Q: What does GGA-PBEsol give for orthorhombic InBAl2Sb2P2 (#25)?
A: The mean P NN distance is 2.305 Å.

Task: estimate the GGA-PBEsol result for monoclinic Sc3B5P8 (#6).
Answer: mean P NN distance 1.941 Å

Task: estimate the LDA result for monoclinic Ga2BP3 (#9).
Answer: mean P NN distance 1.977 Å